DFT results

| Formula | Symmetry | Case | Theory | Remark | Result |
|---|---|---|---|---|---|
| amorphous GeS2 | - | one H2 molecule, at one cell's lowest site, centred 3.36 Å from the nearest atom of the undisturbed glass, closest contact H to S 3.13 Å | rev-vdW-DF2 on r²SCAN+rVV10 geometries | not checked against measurements; a learned potential made the glass | gas insertion energy E<sub>ins</sub> (w.r.t. the free gas, negative for binding) -0.12 eV |
| cubic GaP | - | Al at an interstitial site | DD-RSH-CAM | a lower state may be missing; the guest may have taken a host atom's site; this method missed its lab check | (+/3+) transition level above the valence band 0.72 eV; (+/3+) transition level below the conduction band 1.59 eV; (−/+) transition level above the valence band 2.18 eV; (−/+) transition level below the conduction band 0.13 eV |
| AlBr_ads on molybdenum (321) | - | - | detailed balance with unit sticking on RPBE//rev-vdW-DF2 | the same calculation in rev-vdW-DF2 missed its lab check on binding energies; some starts fell apart, so it may be short-lived | lg(k<sub>des</sub>/s⁻¹) at T = 200 °C -16.7; lg(k<sub>des</sub>/s⁻¹) at T = 300 °C -11.0; lg(k<sub>des</sub>/s⁻¹) at T = 400 °C -7.0 |
| Al3Sc | Pm-3m | free-standing 3.07 nm thick (111) film, 13 atomic layers, 300 K, current along [1-21] | RPBE on rescaled r²SCAN geometries | not checked against measurements | ballistic-limit G/W (chemical potential shift Δμ = -0.2 eV) 17.5 G₀/nm; ballistic-limit G/W (chemical potential shift Δμ = -0.1 eV) 15.5 G₀/nm; ballistic-limit G/W (chemical potential shift Δμ = +0.1 eV) 14.8 G₀/nm; ballistic-limit G/W (chemical potential shift Δμ = +0.2 eV) 14.8 G₀/nm |
| H/Si(001)-(2×1) (fully covered apart from the reacting sites) | - | band of the scissor of SiH2 bonded to C and Ge (one mode per cell) at the reacting site after the step SiH3CH3(g) → SiH2CH3* + H* (at the two atoms of one dimer (bare Ge and bare Ge)), in-plane cell area of 2.4 nm² | DFT (PBEsol) | not checked against measurements; the product may have lower forms | IR intensity per cell with the field normal to the surface 2.2 km/mol |
| a-GaZnO (Ga:Zn = 5:1) | - | random atom, without defects | r²SCAN ΔSCF | not checked against measurements; a learned potential made the glass | E<sub>b</sub>(O 1s, highest of 16 sites) − E<sub>b</sub>(O 1s, defect-free film mean) 0.82 eV; 1σ of the O 1s CLS (N = 16 sites) 0.50 eV; ΔBE(O 1s) vs. the defect-free film's O mean, avg. of the 4 sites bonded to 2 Ga + 1 Zn -0.03 eV; avg. ΔBE(O 1s) (7 sites bonded to 3 Ga, vs. mean O BE of the defect-free film) 0.30 eV; Zn 2p core-level shift (CLS) averaged over 4 sites and referenced to the mean Zn binding energy in the defect-free film -0.35 eV; Zn 2p BE shift vs. the defect-free film's Zn mean (lowest of 4 sites) -0.54 eV |
| 4H-SiC | P6<sub>3</sub>mc | pair made of F at an interstitial site and a substitutional F impurity at the C site, most favourable atomic arrangement for each defect charge | HSE06 hybrid DFT | not checked against measurements | CTL (+2/+1) referenced to the valence band edge, cell volume changed hydrostatically by -1.5% 2.199 eV; CTL (+2/+1) referenced to the valence band edge, cell volume changed hydrostatically by +1.5% 2.166 eV; defect level E(+2/+1) − E<sub>v</sub>, (001) biaxial strain of -2% 2.090 eV; defect level E(+2/+1) − E<sub>v</sub>, (001) biaxial strain of +2% 2.059 eV; ε(+2/+1) − E<sub>VBM</sub> for the lowest-energy orientation under [100] uniaxial stress at -1% strain 2.156 eV; ε(+2/+1) − E<sub>VBM</sub> for the lowest-energy orientation under [100] uniaxial stress at +1% strain 2.162 eV |
| alpha-quartz SiO2 | P3221 | C on Si's site next to F on O's site, charge 0, spin 1/2, about C1 symmetry, nucleus: C with 3 O at 1.34 to 1.37 Å, part of the defect and with the most spin | HSE06 hybrid DFT | - | ¹³C hyperfine tensor eigenvalue with the smallest absolute value 391 MHz; A(¹³C) principal value (second largest in magnitude) 392 MHz; principal ¹³C hyperfine coupling constant of largest magnitude 604 MHz; core-polarization contribution to the ¹³C isotropic hyperfine coupling constant -71.8 MHz |
| Cu<sub>2</sub>O(100) with 5.6 bridging OH per 100 Å² (model for the native oxide on copper) | - | reaction C4H10O3P* + H2 → BuPO3H2 + H* at a full inhibitor layer of butylphosphonic acid (bound by BuPO3H2 + OH* → PC4H10O3* + H2O; 5.6 per nm²), lateral cell area 1.43 nm², under 10 Pa of gas | transition-state theory on r²SCAN+rVV10 | this method missed its lab check on layers' densities and losses; a higher saddle may lie on the way; a lower path may exist | log10 of the site-normalised net rate (s⁻¹) at 150 °C, parallel reactions not considered -15.1; log10 of the site-normalised net rate (s⁻¹) at 250 °C, parallel reactions not considered -11.6; log10 of the site-normalised net rate (s⁻¹) at 350 °C, parallel reactions not considered -9.3; log10 of the site-normalised net rate (s⁻¹) at 450 °C, parallel reactions not considered -7.6 |
| Ru(0001) (clean surface) | - | ordered monolayer of the sulfonic acid C18H38O3S (R-SO3H → RSO3* + ½ H2, R = octadecyl), 1-molecule cell, 3.17 molecules/nm² | r²SCAN+rVV10 on rev-vdW-DF2 geometries | this kind of calculation missed its lab check; such changes were mostly too negative | change in work function after coating (Δφ) -2.48 eV |
| *SiBrI<sub>2</sub> → *SiI<sub>2</sub> + *Br on t-MoSi<sub>2</sub>(112) (tetragonal phase, Si-terminated) | - | - | harmonic transition-state theory on rev-vdW-DF2 | this method missed its lab check on barriers; a pose with a barely broken bond is lower; the surface itself rearranges | lg(k<sub>rev</sub>/s⁻¹) at 300 °C, site-normalised, unit coverages 4.2 |
| Gd–Sc co-doped polar o-phase Hf<sub>0.5</sub>Zr<sub>0.5</sub>O<sub>2</sub> (Pca2_1) with Gd on 6.25% and Sc on 6.25% of cation sites, compensated by vacancies on 3.12% of O sites | - | fully relaxed, one Hf<sub>14</sub>Zr<sub>14</sub>Gd<sub>2</sub>Sc<sub>2</sub>O<sub>62</sub> special quasirandom structure (SQS), single-domain, x_1 along the long axis and x_3 along P, with P referenced to fluorite | DFT (PBEsol) | not checked against measurements; the polar phase is strongly distorted | e31 piezoelectric coefficient 0.91 C/m2; e32 piezoelectric coefficient -0.38 C/m2; e15 piezoelectric coefficient 0.34 C/m2; e24 piezoelectric coefficient 0.99 C/m2 |
| ligand-transfer intermediate in the gas-phase reaction ZrCl<sub>4</sub> + Al(C<sub>2</sub>H<sub>5</sub>)<sub>3</sub> → Zr(C<sub>2</sub>H<sub>5</sub>)Cl<sub>3</sub> + Al(C<sub>2</sub>H<sub>5</sub>)<sub>2</sub>Cl | - | singlet state, old and new bonds both present | ωB97M-V//ωB97X-D3(BJ) | not checked against measurements | H(298 K) − ΣH(free reactants, 298 K) -87.2 kJ mol⁻¹ |
| bare (110) face of tungsten | - | reaction SiH3(nBu) → SiH2(nBu)* + H* (SiH3(nBu) = butylsilane), lateral cell area 1.13 nm², under 10 Pa of gas | transition-state theory on r²SCAN+rVV10 | this method missed its lab check on sticking probabilities; an upper limit; no saddle was found | decadic logarithm of the reaction probability per incident molecule at 250 °C 0.0 |
| amorphous In-Ga-Zn-O (In:Ga:Zn = 3:1:1) | - | 98 O atoms, quenched, defect-free, sample ID 2 | r2SCAN meta-GGA | not checked against measurements; a learned potential made the glass | mean initial-state ΔE<sub>B</sub>(O 1s) for the 12 sites with 2 In + 1 Ga coordination (zero at the mean of all O sites) -0.04 eV; mean initial-state O 1s BE of the 14 atoms with a first shell of 2 In, 1 Ga and 1 Zn minus that of all O atoms 0.07 eV; mean initial-state ΔE<sub>B</sub>(O 1s) for the 5 sites with 2 In + 1 Zn coordination (zero at the mean of all O sites) -0.23 eV; mean initial-state ΔE<sub>B</sub>(O 1s) for the 6 sites with 2 In + 2 Zn coordination (zero at the mean of all O sites) 0.12 eV; average initial-state O 1s binding energy shift of the 7 atoms coordinated by 3 In, relative to the average over all O atoms -0.45 eV; mean initial-state ΔE<sub>B</sub>(O 1s) for the 13 sites with 3 In + 1 Ga coordination (zero at the mean of all O sites) 0.21 eV |
| a single Mo adatom on bare bixbyite In2O3(111) | - | including any reaction with the surface | DFT (PBEsol) | the same calculation in r2SCAN+rVV10 missed its lab check; it reacts with the surface, and a lower structure may well be missing | binding energy relative to the free atom (positive = bound) 6.48 eV |
| Cl-for-O substitution in a monoclinic HfO<sub>2</sub>(010) stack with Pt(111) electrodes on both sides | - | 2.1 Å from the outermost electrode layer at interface 1, site with 2 Hf + 1 Pt nearest neighbours, areal density 9.4×10¹³ cm⁻² | LAK | one site in one model; run without spin; only its sign was checked against measurements | change in n-type Schottky barrier height, ΔSBH_n (positive with rising EWF) -0.24 eV |
| OH-terminated α-Al<sub>2</sub>O<sub>3</sub>(0001) with 15.3 bridging OH nm⁻² | - | band of the bend of OH bonded to two Al (the highest in wavenumber of 5 such; one mode per cell) at the reacting site after the step O-H* + MoCl5 → O-MoCl4* + HCl, in-plane cell area of 1.4 nm² | rev-vdW-DF2 | such values missed their lab check in r2SCAN+rVV10; the product may have lower forms | harmonic frequency 955 1/cm |
| gas-phase reaction Al2Cl6 → 2 AlCl3 | - | - | ωB97M-V//PBE0-D3(BJ) | not checked against measurements | ΔH_298 of dissociation 129.2 kJ mol⁻¹ |
| 2-atom iridium cluster supported on monolayer PtSe<sub>2</sub> in the 1T phase | - | unreacted with the surface | HSE06+D3(BJ)//r²SCAN+rVV10 | the same calculation in r2SCAN+rVV10 missed its lab check; rests on an intact structure that is metastable against reacting with the surface; the flat form isn't level | energy of the heaped or upright form less the flat-lying form 0.32 eV |
| 180° wall with an (010) wall plane in the polar o-phase (Pca2_1) of Hf<sub>0.5</sub>Zr<sub>0.5</sub>O<sub>2</sub> | - | with the tetragonal pattern kept and the polar layers shifted by half a cell, cations ordered in planes that alternate along b | r2SCAN meta-GGA | not checked against measurements | domain wall energy per unit area 320.3 mJ/m²; barrier for the whole wall to move one step, with oxygen staying in its cation tetrahedron 58.6 mJ/m²; change in polarization across the wall, with oxygen staying in its cation tetrahedron 104.1 μC cm⁻² |
| cation-anion co-doped m-ZrO<sub>2</sub> (P21/c), Gd on 3.12% of cation sites, F on 1.56% of anion sites | - | fully relaxed, single Zr<sub>31</sub>GdO<sub>63</sub>F SQS | HSE06 hybrid DFT | not checked against measurements | pseudocubic lattice parameter, shortest axis 5.166 Å; intermediate-length cell edge in the pseudocubic setting 5.206 Å; maximum pseudocubic lattice parameter 5.336 Å |
| Pca2₁ HfO<sub>2</sub> | - | in-plane lattice fixed to the polar phase's (011) plane at 0% biaxial strain, most stable orientation of this phase | HSE06 on r²SCAN+rVV10 geometries | not checked against measurements | total energy relative to the ferroelectric orthorhombic (Pca2_1) film 0.0 meV per formula unit |
| Σ21 (541)[-111] symmetric tilt grain boundary in bcc Nb | - | - | r2SCAN meta-GGA | - | smallest distance between two Nb atoms 2.55 Å |
| ligand exchange reaction [PtCl₄(OH)₂]²⁻ + Cl⁻ + H⁺ → [PtCl₅(OH)]²⁻ + H₂O in water | - | - | ωB97M-V/C-PCM//B3LYP-D4 with no outer waters and a literature proton hydration energy | not checked against measurements, and ωB97M-V/SMD's mean absolute error on binding constants is 8.1 log units | logarithmic equilibrium constant log K at 25 °C 8.9 |
| HfO<sub>2</sub>:Ca (Pca2₁, 3.12% cation-site substitution, 1.56% of O sites vacant for charge balance) | - | in-plane cell vectors of the polar phase's (111) plane scaled by +2% biaxial strain, own orientation of lowest energy, one special quasi-random Hf<sub>31</sub>CaO<sub>63</sub> cell | r2SCAN meta-GGA | not checked against measurements | theoretical band gap E<sub>g</sub> (counting any defect levels) 4.15 eV |
| dissociation of adsorbed Ti(NH)F<sub>2</sub> into adsorbed Ti(NH)F and F on the N/Ti-terminated TiN(100) surface | - | - | rev-vdW-DF2 | - | d<sub>TS</sub>(Ti-F), breaking bond 3.50 Å; ν<sub>imag</sub> of the transition state (magnitude, slab frozen) 13 1/cm; net atomic Bader charges summed over the adsorbate in the transition state -0.51 e; ZPVE correction to the forward barrier height -0.02 eV |
| Rh(PF3)2 adsorbed on Si-terminated MnP-type RhSi(011) (axes b < a < c) | - | - | RPBE//rev-vdW-DF2 | the same calculation in rev-vdW-DF2 missed its lab check | formation energy taking Rh(s), HF(g), PH<sub>3</sub>(g) and H<sub>2</sub>(g) as the reference states -3.91 eV |
| gas-phase reaction Hf(CH3O)3Cp + cyclo[NHSiH2NHSiH2] → Hf(cyclo[NSiH2NHSiH2])(CH3O)3 + CpH | - | second reactant: a molecular model of a silazane ring of two Si; surface modeled: silicon nitride | PBE0-D3(BJ)//ωB97X-D3(BJ) | not checked against measurements; a structure keeps a stray imaginary mode | singlet TS enthalpy relative to isolated reactants (T = 298 K) 84.1 kJ mol⁻¹ |
| am-Ga<sub>2</sub>O<sub>3</sub> | - | O atom (bonded to 3 Ga; to 4 Ga without the defect; 2.17 Å from the defect) at an O vacancy (charge 0; the missing O was bonded to 3 Ga; nearest metals Ga at 1.5 Å, Ga at 1.6 Å, Ga at 2.2 Å, Ga at 3.4 Å and Ga at 3.5 Å) | r2SCAN meta-GGA | such values missed their lab check; a learned potential made the glass | oxygen-17 quadrupolar coupling C_Q 5.37 MHz; asymmetry parameter of the nuclear quadrupole interaction 0.53 |
| a-InGaZnO<sub>4</sub> (low density, 5.53 g/cc) | - | O atom (bonded to 1 In, 1 Ga and 1 Zn; 3.28 Å from the defect) at interstitial H (charge -1; as H on metal; nearest metals In at 1.9 Å, In at 2.3 Å, Ga at 3.2 Å, In at 3.2 Å and In at 3.3 Å) | HSE06 on r²SCAN geometries | such values missed their lab check; a learned potential made the glass; usually not the lowest form at this charge | oxygen-17 quadrupolar coupling C_Q 6.06 MHz |
| gaseous HfFI3 | - | - | ωB97X-D3(BJ) | - | permanent dipole moment 0.47 D |